Q: What does RPBE//r2SCAN+rVV10 give for the reaction Ga* + 3 HCl(g) + 2 NH3(g) → Ga vacancy holding 3 H + GaCl3(NH3)2(g) at a top Ga atom (originally bonded to 3 O) on bare β-Ga2O3(010) (1.37 nm² cell) (remark: not checked against measurements; the surface is metastable, as it has a lower form)?
A: The overall reaction energy per atom removed is -5.34 eV.

Q: What does r2SCAN+rVV10 give for the reaction Co* + 2 Cl* + 2 pyridine(g) → CoCl2(py)2(g) (py = pyridine) at the added Co atom (originally bonded to 4 Cl) on CoCl2(10-14) with a single extra CoCl2 formula unit (1.49 nm² cell) (remark: not checked against measurements)?
A: The overall reaction energy per atom removed is -1.32 eV.

Q: What does ωB97M-V//r2SCAN+rVV10 give for the etch reaction ZnO(s) + 2 Htfac(g) → Zn(tfac)2(g) + H2O(g) (tfac = trifluoroacetylacetonate) of ZnO in its bulk form in P63mc (remark: only r2SCAN+rVV10 has a lab check's verdict)?
A: The overall reaction energy per atom removed is 0.15 eV.

Q: What does ωB97M-V//r2SCAN+rVV10 give for the etch reaction InF3(s) + 2 HBr(g) → InFBr2(g) + 2 HF(g) of InF3 in its bulk form in R-3c (remark: only r2SCAN+rVV10 has a lab check's verdict)?
A: The overall reaction energy per atom removed is 1.76 eV.

Q: What does rev-vdW-DF2//r2SCAN+rVV10 give for the reaction Al* + 3 F* + 3 HNMe2(g) → Al vacancy + Al(NMe2)3(g) + 3 HF(g) at a top Al atom (originally bonded to 5 F) on amorphous-state AlF3 (1.39 nm² cell) (remark: r2SCAN+rVV10 missed its lab check on which materials etch; one site of one small amorphous model)?
A: The overall reaction energy per atom removed is 6.71 eV.

Task: estimate the ωB97M-V//r2SCAN+rVV10 result for the etch reaction MgCl2(s) + 2 HBr(g) → MgBr2(g) + 2 HCl(g) of bulk MgCl2 in R-3m (remark: only r2SCAN+rVV10 has a lab check's verdict).
Answer: overall reaction energy per atom removed 2.52 eV

Q: What does r2SCAN+rVV10 give for the reaction Hf* + 4 F* + CH3CN(g) → Hf vacancy + HfF4(CH3CN)(g) at a top Hf atom (originally bonded to already come out onto the surface, 6.3 Å from its site, and has 6 F) on fluorinated (-111) facet of m-HfO2 carrying 18.3 F per square nanometre (in a rebuilt form of the surface, 1.31 nm² cell) (remark: not checked against measurements; the surface has many rebuilt forms, and lower ones may exist; the surface is metastable, as it has a lower form)?
A: The overall reaction energy per atom removed is 1.99 eV.

Task: estimate the HSE06-D3(BJ)//r2SCAN+rVV10 result for the reaction Ti* + 4 F* + 3 Al(CH3)3(g) → Ti vacancy + TiF(CH3)3(g) + 3 AlF(CH3)2(g) at a top Ti atom (originally bonded to 4 O and 2 F) on fluorinated anatase TiO2(101), with 10.3 F per nm² (1.16 nm² cell) (remark: r2SCAN+rVV10 missed its lab check on which materials etch).
Answer: overall reaction energy per atom removed 3.92 eV

Task: estimate the HSE06-D3(BJ)//r2SCAN+rVV10 result for the reaction La* + 3 F* + 2 CH3COOH(g) → La vacancy + LaF(CH3COO)2(g) + 2 HF(g) at a top La atom (originally bonded to 9 F) on LaF3(0001) (1.33 nm² cell) (remark: r2SCAN+rVV10 missed its lab check on which materials etch).
Answer: overall reaction energy per atom removed 5.50 eV

Task: estimate the ωB97M-V//r2SCAN+rVV10 result for the reaction Al* + 3 F* + Hacac(g) → Al vacancy + AlF2(acac)(g) + HF(g) at a top Al atom (originally bonded to 3 O and 3 F) on fluorine-passivated α-Al2O3(0001) with 15.3 fluorine atoms per nm² (1.37 nm² cell) (remark: r2SCAN+rVV10 missed its lab check on which materials etch).
Answer: overall reaction energy per atom removed 3.46 eV

Q: What does rev-vdW-DF2//r2SCAN+rVV10 give for the reaction Al* + 3 F* + 3 Hacac(g) → Al vacancy + Al(acac)3(g) + 3 HF(g) at a top Al atom (originally bonded to 4 F and 2 O) on amorphous-state AlOF (in a rebuilt form of the surface, 1.39 nm² cell) (remark: r2SCAN+rVV10 missed its lab check on which materials etch; one site of one small amorphous model)?
A: The overall reaction energy per atom removed is 3.77 eV.

Task: estimate the rev-vdW-DF2//r2SCAN+rVV10 result for the reaction Ga* + 3 F* + HCl(g) → Ga vacancy + GaF2Cl(g) + HF(g) at a top Ga atom (originally bonded to 5 F) on amorphous-state GaF3 (1.39 nm² cell) (remark: r2SCAN+rVV10 missed its lab check on which materials etch; one site of one small amorphous model).
Answer: overall reaction energy per atom removed 2.05 eV